{"formula": "Ni segregated to the coincidence interface between Ru(0001) and N-terminated TaN(0001) in the WC structure", "case": "most stable site, one solute atom per 1.01 nm², matched at 16:13 surface cells, rotated by 13.9°, TaN strained by 2.2% and 2.2%", "xc": "r2SCAN", "remark": "an idealized interface, with no sites tried inside the TaN", "smallest Ni-N spacing around the Ni solute [angstrom]": 2.04, "smallest Ni-Ru spacing around the Ni solute [angstrom]": 2.57, "q_Bader of the Ni solute [e]": 0.27, "Hirshfeld magnetic moment of the Ni solute [μB]": 0.00, "atomic volume of the Ni solute (Voronoi) [Å3]": 12.7}
{"formula": "tetragonal SiTa2", "sg": "I4/mcm", "case": "unsupported 1.6-nm-thick nanosheet with (110) faces, made, 15 atomic layers, both faces Ta-terminated and cut 0.75 Å above the next Si layer", "xc": "r2SCAN", "Fermi-level DOS per atom [states/(eV atom)]": 0.662}
{"formula": "AlN", "case": "Sc_Al-V_N associate, charge -2, spin 1/2, about C1 symmetry, nucleus: Al with 3 N at 1.93 to 1.96 Å, 2.77 Å from the atom with the most spin", "xc": "DD-PBE0 on HSE06 geometries", "²⁷Al nuclear quadrupole coupling constant (NQCC) [MHz]": -9.25, "local spin population from Voronoi analysis [electrons]": 0.062}
{"formula": "AsIn", "case": "Mn_In center, charge -1, 5 unpaired electrons", "xc": "HSE06", "Mn-As bond length (4 nearest As atoms) [angstrom]": 2.57, "spring constant along the Mn–As axis for each of the 4 nearest As atoms [eV/Å²]": 4.3}
{"formula": "gas-phase protolysis SiH(CH3)3 + CH3C(O)OH → SiH(CH3)2(OC(CH3)(O)) + CH4", "xc": "ωB97X-D3(BJ)", "bond length r(Si–C) (reactant 1, reacting bond) [angstrom]": 1.87, "Mayer bond order (MBO) of the reactive Si–C bond in the first reactant": 1.11, "Hirshfeld atomic charge on silicon in reactant 1 [e]": 0.36, "separation between the H and O atoms of the second reactant's reacting bond [angstrom]": 0.97, "Mayer bond order of the reacting H-O bond in the second reactant": 0.95}
{"formula": "cubic O3Y2", "case": "vanadium-on-yttrium substitution, on the Y site with 6 O neighbours at a mean 2.28 Å, net spin 1 μB at charge +1 and 2 μB at charge 0", "xc": "HISS + one-dimensional multiphonon theory with HSE06 coupling", "remark": "a real capture probably passes through an excited state; the carrier changes its orbital on the way; other routes probably dominate; depends on where the coupling is taken; such values missed their lab check badly, and real capture can be far faster", "electron capture cross section by direct multiphonon emission at 300 K for the defect in charge state +1 [cm²]": 1.4e-20}
{"formula": "the reaction Ir(C2H4)2(acac)* → Ir(CH3C(O)CC(CH3)O)(C2H4)2* + H* on Ir(211) precovered with 7.7 NH per nm²", "case": "1.82 nm² cell, acac: acetylacetonate", "xc": "rev-vdW-DF2", "remark": "the barrier may be far too high, as the path may not begin at the reactant's lowest pose", "r(C···H) of the scissile bond in the transition structure [angstrom]": 1.53, "ν_imag of the transition state (magnitude, slab frozen) [1/cm]": 858, "Bader charge on the adsorbate in the transition state (net) [e]": -0.29, "ZPE correction to the forward barrier [eV]": -0.17}
{"formula": "(10-10) face of α-quartz SiO2 carrying 7.6 vicinal silanol groups per nm²", "case": "etch step (*O)3SiF + HF(g) → (*O)2SiF2 + *OH (HF breaking the Si-O back bond), 1.31 nm² cell", "xc": "HSE06-D3(BJ)//r2SCAN+rVV10", "calculated E_gap (thin slab, incl. surface states, before reaction) [eV]": 7.42, "position of the slab's highest filled level prior to reaction, with the vacuum level set to zero [eV]": -9.28, "slab conduction band minimum (CBM) including surface states, relative to vacuum, before reaction [eV]": -1.86, "calculated HOMO–LUMO gap of the thin slab at the transition state, including surface states [eV]": 7.25, "calculated gap between the highest occupied and lowest unoccupied levels of the thin slab with adsorbed products, including surface states [eV]": 7.24}